Calculated properties

HSE06 hybrid DFT gives LaInSiO5 (space group C2/c) a heat of formation of -2.77 eV/atom. r2SCAN meta-GGA gives Y$_2$O(PO$_4$)F (space group Cc, #9) a heat of formation of -3.52 eV/atom. r2SCAN+rVV10 predicts that NaAcS$_2$ (space group I4$_1$/amd, #141) has a heat of formation of -2.11 eV/atom. GGA-PBE predicts that BaRhPt (space group P4$_1$22, #91) has a heat of formation of -0.49 eV/atom. r2SCAN meta-GGA predicts that LuCoIn$_5$ (space group P4/mmm, #123) has a heat of formation of -0.24 eV/atom. r2SCAN+rVV10 predicts that BiInSe$_2$ (space group R-3m, #166) has a heat of formation of -0.44 eV/atom. r2SCAN+U predicts that Rb$_2$AgCrF$_6$ (space group Fm-3m, #225) has a heat of formation of -2.76 eV/atom. r2SCAN+U predicts that Ac$_4$NiPdO$_8$ (space group Cmmm, #65) has a heat of formation of -2.84 eV/atom. r2SCAN+rVV10 predicts that Na$_5$MgSnSb (space group P-6m2, #187) has a heat of formation of -0.41 eV/atom. r2SCAN+U gives NiMnRh$_2$O$_6$ (space group R3, #146) a heat of formation of -1.31 eV/atom. r2SCAN meta-GGA gives Pr$_2$MoC$_2$ (space group P4$_2$/mnm, #136) a heat of formation of -0.25 eV/atom. r2SCAN meta-GGA gives CrN (space group P42/mmc) a heat of formation of -0.19 eV/atom. Measurements on CrN (Fm-3m) find a formation enthalpy of -28.3 kcal/mol, or -0.614 eV/atom (298 K). HSE06 hybrid DFT predicts that α-Ga2O3 (space group R-3c) has a heat of formation of -1.93 eV/atom. Measurements on Ga2O3 (C2/m) find a formation enthalpy of -1089 kJ/mol (298.15 K). r2SCAN+U gives MgFeMo2O8 (space group P2/c) a heat of formation of -2.12 eV/atom. r2SCAN+U predicts that Ca2FeMoO6 (space group P21/c) has a heat of formation of -2.56 eV/atom. r2SCAN+U gives Li$_2$Mn$_3$F$_{12}$ (space group Cmm2, #35) a heat of formation of -2.79 eV/atom. r2SCAN+rVV10 predicts that Sb$_2$S$_3$ (space group P2$_1$/m, #11) has a heat of formation of -0.27 eV/atom. In experiments on Sb2S3 (amorphous, orange), the formation enthalpy is -151 kJ/mol. r2SCAN+rVV10 gives K$_2$Ni$_3$Se$_4$ (space group Fddd, #70) a heat of formation of -0.73 eV/atom. GGA-PBE predicts that La$_6$WO$_{12}$ (space group R-3, #148) has a heat of formation of -3.24 eV/atom. As measured, La6WO12 (phase not stated) has a formation enthalpy of -6412 kJ/mol. r2SCAN+rVV10 predicts that NaIn4Br5 (space group Cmcm) has a heat of formation of -0.91 eV/atom. r2SCAN meta-GGA predicts that ScMgRhPb (space group F-43m) has a heat of formation of -0.41 eV/atom. r2SCANh predicts that Cs$_2$PdAu$_2$(CN)$_4$ (space group P-1, #2) has a heat of formation of -0.01 eV/atom. r2SCAN meta-GGA predicts that Cs$_2$(AsF$_6$)F (space group P4/nmm, #129) has a heat of formation of -2.60 eV/atom. r2SCAN meta-GGA gives HfW3O8 (space group P3m1) a heat of formation of -2.50 eV/atom. r2SCAN+D4 gives NH$_4$HPBr$_3$ (space group P-1, #2) a heat of formation of -0.45 eV/atom. r2SCAN meta-GGA gives Cs$_2$AuSn (space group P-4m2, #115) a heat of formation of -0.36 eV/atom. GGA-PBE predicts that TiS$_2$ (space group P2$_1$/m, #11) has a heat of formation of -1.21 eV/atom. Experimentally, TiS2 (hexagonal, P-3m1) has a formation enthalpy of -407.1 kJ/mol (298 K). r2SCAN meta-GGA predicts that WCrB$_2$ (space group Amm2, #38) has a heat of formation of -0.40 eV/atom. r2SCAN+U predicts that SrLa$_2$Fe$_2$O$_7$ (space group P4$_2$/mnm, #136) has a heat of formation of -2.89 eV/atom. HSE06 hybrid DFT gives RbFeO$_2$ (space group I-42d, #122) a heat of formation of -1.75 eV/atom. r2SCAN meta-GGA predicts that CaNiRu (space group Imma, #74) has a heat of formation of -0.04 eV/atom. GGA-PBE gives C15b-type YbCu$_4$In a heat of formation of -0.22 eV/atom.